Computed values

HISS gives the (100) surface of IrZn8 [I4/mmm, No. 139] (16.3 Å film) a density of states within about 0.2 eV of the Fermi level of 0.258 states/eV per atom. r²SCAN predicts that PdNi3 [C2/m, No. 12] has a density of states within about 0.2 eV of the Fermi level of 0.806 states/eV per atom, a mean Fermi velocity of 3.724 10⁵ m/s, a spin polarisation near the Fermi level of -65.31 %, a shear modulus (Hill average) of 86.53 GPa, a Young's modulus (Hill average) of 225.6 GPa and a largest spin moment on one atom of 0.909 μB. HSE12s predicts that the (100) surface of FePdNi3 [P-1, No. 2] (8.2 Å film) has a density of states within about 0.2 eV of the Fermi level of 0.207 states/eV per atom, a spin polarisation near the Fermi level of 4.30 % and a largest spin moment on one atom of 3.506 μB. r²SCAN gives the (100) surface of Zr8Cu [I4/mmm, No. 139] (9.5 Å film) a density of states within about 0.2 eV of the Fermi level of 1.208 states/eV per atom. GGA-PBEsol predicts that La3In2Ge [P-3m1] has a density of states within about 0.2 eV of the Fermi level of 0.487 states/eV per atom. WC gives the (100) surface of NbPd4 [I4/m] (15.6 Å film) a density of states within about 0.2 eV of the Fermi level of 0.682 states/eV per atom. GGA-PBEsol predicts that the (10-10) surface of La3RhIn3Sn2 [P-62m, No. 189] (19.9 Å film) has a density of states within about 0.2 eV of the Fermi level of 0.531 states/eV per atom. HSE predicts that a (001) slab of Ti3SiC (about 12 Å thick (on the ordered crystal's own axes)) has a density of states within about 0.2 eV of the Fermi level of 0.530 states/eV per atom. optB86b-vdW gives the (100) surface of RhAgTe4 [P2/m, No. 10] (20.5 Å film) a density of states within about 0.2 eV of the Fermi level of 0.352 states/eV per atom. HSE gives the (100) surface of Hf4TiC5 [I4/m, No. 87] (10.8 Å film) a density of states within about 0.2 eV of the Fermi level of 0.146 states/eV per atom. GGA-PBEsol gives the (100) surface of BaMgGaSn2 [I-4m2, No. 119] (9.4 Å film) a density of states within about 0.2 eV of the Fermi level of 0.465 states/eV per atom. r2SCAN+rVV10 gives Ga3BNAs3 [Cm, No. 8] a density of states within about 0.2 eV of the Fermi level of 0.057 states/eV per atom. GGA-PBEsol gives Zr2Ti3N5 [Immm] a density of states within about 0.2 eV of the Fermi level of 0.411 states/eV per atom, a shear modulus (Hill average) of 174.2 GPa, a Young's modulus (Hill average) of 432.5 GPa, a Poisson's ratio (Hill average) of 0.242, a longitudinal speed of sound in a polycrystal of 8.986 km/s and a transverse speed of sound in a polycrystal of 5.244 km/s. HSE predicts that the (10-10) surface of W6Ag [R-3, No. 148] (6.9 Å film) has a density of states within about 0.2 eV of the Fermi level of 0.614 states/eV per atom. r²SCAN gives the (11-20) surface of Ti3MoC3N [R3m, No. 160] (4.5 Å film) a density of states within about 0.2 eV of the Fermi level of 0.406 states/eV per atom. r2SCAN+SOC gives the (0001) surface of Rh2Pt [P-3m1, No. 164] (13.2 Å film) a density of states within about 0.2 eV of the Fermi level of 1.596 states/eV per atom. HSE predicts that the (100) surface of Au2Zn3 [Fdd2, No. 43] (9.2 Å film) has a density of states within about 0.2 eV of the Fermi level of 0.264 states/eV per atom. GGA-PBEsol predicts that the (100) surface of Y2Pd2Au [P4/mbm, No. 127] (3.7 Å film) (remark: doubtful) has a density of states within about 0.2 eV of the Fermi level of 1.061 states/eV per atom. PBEsol+SOC predicts that the (10-11) surface of U2PN2 [P-3m1, No. 164] (11.6 Å film) (remark: doubtful: the average over energy may be far from the value at the Fermi level itself, and can even change the other way) has a density of states within about 0.2 eV of the Fermi level of 2.003 states/eV per atom. r²SCAN predicts that the (111) surface of Sc6Al2O [Fm-3m, No. 225] (5.1 Å film) has a density of states within about 0.2 eV of the Fermi level of 1.216 states/eV per atom. WC predicts that the (0001) surface of Sc4Pd2Al [R-3m] (14.7 Å film) has a density of states within about 0.2 eV of the Fermi level of 0.717 states/eV per atom. r²SCAN gives the (110) surface of AgZnTe2 [I-42d, No. 122] (4.4 Å film) a density of states within about 0.2 eV of the Fermi level of 1.055 states/eV per atom. GGA-PBEsol predicts that the (11-20) surface of BaPdGe2 [R-3m, No. 166] (4.3 Å film) (remark: doubtful) has a density of states within about 0.2 eV of the Fermi level of 0.536 states/eV per atom. GGA-PBEsol predicts that a (110) slab of YInBi2 (about 9 Å thick, with Sc for the outermost Y) (remark: doubtful) has a density of states within about 0.2 eV of the Fermi level of 0.584 states/eV per atom. r²SCAN gives the (100) surface of Cu3SbTe4 [I-42m] (12.1 Å film) (remark: doubtful: the average over energy may be far from the value at the Fermi level itself, and can even change the other way) a density of states within about 0.2 eV of the Fermi level of 0.381 states/eV per atom. r²SCAN gives a nanosheet of ZrTi3Te8 [R-3m, No. 166] (3 layers) (remark: doubtful) a density of states within about 0.2 eV of the Fermi level of 0.300 states/eV per atom. GGA-PBEsol gives the (100) surface of VNi2Ga [I4/mmm, No. 139] (7.8 Å film) a density of states within about 0.2 eV of the Fermi level of 0.993 states/eV per atom. optB88-vdW gives the (010) surface of Hf2TiMoN2 [Amm2, No. 38] (14.9 Å film) a density of states within about 0.2 eV of the Fermi level of 0.664 states/eV per atom. HSE gives a (100) film of Sc2ZrIn (about 13 Å thick ({110} on the underlying tetragonal axes)) a density of states within about 0.2 eV of the Fermi level of 1.138 states/eV per atom. GGA-PBEsol gives the (001) surface of Ag3Al [C2/c] (9.4 Å film) (remark: doubtful) a density of states within about 0.2 eV of the Fermi level of 0.340 states/eV per atom. r²SCAN gives the (110) surface of Sc2RuNi [Fm-3m] (6.7 Å film) a density of states within about 0.2 eV of the Fermi level of 0.641 states/eV per atom. r²SCAN gives the (11-20) surface of BaCaAg2Zn2 [P-3m1, No. 164] (4.7 Å film) (remark: doubtful) a density of states within about 0.2 eV of the Fermi level of 0.722 states/eV per atom.